A neutral Mg-on-Ga antisite in MgGa12 (Im-3) (26-atom cell, Mg-rich) was studied in r²SCAN (remark: doubtful), where its ΔEf equals -0.37 eV. A Co dopant on a Ti site in 1T-TiTe₂ (site fraction 1/9) was studied in HSE (remark: doubtful: it includes the strain energy of another functional's geometry), where its substitution energy equals 2.35 eV. orthorhombic Rh₅IrWV (Amm2, no. 38) was studied in rVV10, where its average DOS within approximately ±0.4 eV of the Fermi level equals 0.691 states/eV per atom. A Mo dopant on an Al site in rock salt AlN (site fraction 1/27) was studied in GAM, where its net μ_spin per cell equals 3 μB and its max. atomic spin moment ms equals 2.214 μB. The (11-20) surface of Fe4Ni3 (R3m) (6.2 Å film) was studied in GGA-PBEsol, where its work function Φ equals 4.35 eV. Within TPSS, a neutral missing Al atom (14-fold site) in tetragonal Al₃Rh₂Ru (P4/mmm, no. 123) (24-atom supercell) is found to have an average DOS within approximately ±0.4 eV of the Fermi level of 0.507 states/eV per atom. Within r2SCAN+D3(BJ)-ATM, triclinic Y₆As₂PS₃ (P-1, no. 2) is found to have an average DOS within approximately ±0.4 eV of the Fermi level of 0.296 states/eV per atom. Within HISS, a neutral missing Cu atom in monoclinic Sn₂CuNi₈Sb (Cm, no. 8) (48-atom supercell) is found to have an average DOS within approximately ±0.4 eV of the Fermi level of 0.382 states/eV per atom. A neutral Al antisite on the In site in rhombohedral AlIn₃Zn₂O₈ (R-3m, no. 166) (28-atom supercell, referenced to the pure elements) was studied in HSE (remark: doubtful: it includes the strain energy of another functional's geometry), where its ΔEf equals -3.73 eV. tetragonal NiPt₂Fe (I-4m2, no. 119) was studied in r2SCAN+rVV10, where its volume equals 13.4 Å³/atom. Within r2SCAN+rVV10, a Ge dopant on a Ti site in AlB2-type TiB₂ (site fraction 1/8) is found to have a substitution energy of 7.60 eV. Within HSE, the (11-20) surface of MoGeO2 (R-3m) (5.6 Å film) is found to have a calculated E_gap of 0.00 eV. Within WC, the (100) surface of BaPdP (I41md) (4.4 Å film) is found to have a calculated E_gap of 0.00 eV. A neutral In vacancy in AuIn2Sn2Sb (R-3m) (24-atom cell, from the pure elements) was studied in r²SCAN (remark: doubtful: it includes the strain energy of another functional's geometry), where its ΔEf equals 0.41 eV. orthorhombic NiRb₂As₂ (Cmcm, no. 63) was studied in HSE, where its calculated widest DOS gap near the Fermi level EF equals 1.566 eV and its calculated electronic gap between occupied and empty levels equals 1.566 eV. Within r²SCAN, an Ir dopant on a Co site (8-fold site) in orthorhombic Al₈Cu₂Co₃ (Cmmm, no. 65) (site fraction 1/6) is found to have a lattice constant a of 8.075 Å, a unit-cell edge length b of 11.38 Å, a c-axis length of 4.055 Å, a doped-site bond distance d_avg, averaged over the 8 nearest neighbours of 2.515 Å and a volumetric strain based on volume per atom of 1.641 %.